We ran r2SCAN-D4//ωB97X-D3(BJ) on the gas-phase dissociative electron attachment e⁻ + tBuCOOH → CH3C(CH2)(CH3)C(O)OH⁻ (rearranged) + H (parent molecule: pivalic acid) (remark: not checked against measurements) and found that its 0 K thermochemical limit for the reaction is 1.22 eV.
We ran r2SCAN on HSE06 geometries on the F-F pair (Fᵢ–Fᵢ) in alpha-quartz SiO₂ (space group P3₂21, No. 154) (charge -1, spin 1/2, about C1 symmetry, nucleus: Si with 2 F at 1.66 to 1.70 Å and 4 O at 1.68 to 1.85 Å, 1.85 Å from the atom with the most spin) (remark: this charge is never the stable one; HSE06, which gave the structure, may spread the hole too far; the isotropic part lacks core polarization) and found that its isotropic hyperfine interaction with the ²⁹Si nucleus is 17.5 MHz and its anisotropic part b of the silicon-29 hyperfine interaction (where A∥ = a + 2b) is 0.18 MHz.
We ran rev-vdW-DF2 on the band of the wag of CH2 bonded to C and three Ru (mixed with the twist of CH2 bonded to C and three Ru; antisymmetric deformation of CH3 bonded to C; one mode per cell) at the reacting site before the step Et* + H* → C2H6 (earlier: C2H6 dissociates at a bond to H) on bare Ru(0001) (1.0 nm² cell) (remark: such values missed their lab check in r2SCAN+rVV10) and found that its wave number (harmonic) is 1393 cm⁻¹.
We ran r2SCAN+rVV10 on the reaction Si2H6(g) → SiH3* + SiH3* (dissociative adsorption) at two neighbouring atoms of a step's edge (bare Si and bare Si) on otherwise H-covered Si(001)-(2×1) with SB steps (nonrebonded) (surface supercell of 4.73 nm²) (remark: its electronic state is in doubt) and found that its Si-Si distance at the transition state (a bond that the reaction forms, shorter of two) is 2.53 Å, its Si-Si distance at the transition state (a bond that the reaction forms, longer of two) is 3.13 Å, its d(Si–Si) at the TS (bond cleaved) is 2.54 Å and its lower bound on the imaginary vibrational wavenumber of the transition state is 493 cm⁻¹.
When a peroxide defect formed by hole self-trapping (charge state +2) in amorphous In-Ga-Zn-O (In:Ga:Zn = 1:3:6) (on atoms no more than a few Å from an O site at the VB top that originally had 1.87 Å, 1.91 Å and 1.92 Å bonds to Zn) is calculated with hybrid DFT (HSE06) (remark: a learned potential made the glass; not checked against measurements, and a related check on crystals missed; one site in one model), the (+2/0) transition level below the conduction band is 2.12 eV and the (+2/0) transition level above the valence band is 0.24 eV.
When a C atom (bonded to 3 H and N; one of 4 alike) of intact adsorbed SiMe2(NMe2)2 on hydroxylated m-HfO₂(-111) slab with 2.3 singly coordinated and 2.3 bridge-bonded OH groups per nm² of surface (coverage = 0.76/nm2) is calculated with PBEsol ΔSCF on r2SCAN+rVV10 geometries (remark: its lab check passed, but had no case like this), the C 1s BE (vs. E_vac of the adsorbate-free surface, one-point calibration to experiment) is 290.48 eV.
We ran RPBE//rev-vdW-DF2 on the dissociation of adsorbed CH₃CCH₂ into adsorbed CH₃CCH and H on the Co/Si-terminated CoSi(100) surface and found that its transition-state energy relative to the adsorbed reactant is 1.24 eV.
When a polar Pca2_1 Hf₀.₅Zr₀.₅O₂(001) slab between the (110) faces of two molybdenum electrodes shorted together (8 cation planes thick, ordered alloy, bcc Mo strained to fit the film, abrupt single-domain model, polarization counted from cubic fluorite, polarized from bottom to top, with one O vacancy in the outermost layer at the top interface, one per 79 Å², neutral cell, planes counted from the interface that the polarization points away from) is calculated with r2SCAN+rVV10 (remark: not checked against measurements), the energy shift of the bands in cation layer 7 upon defect formation (EF set to zero) is 0.06 eV and the energy shift of the bands in cation layer 8 upon defect formation (EF set to zero) is 0.09 eV.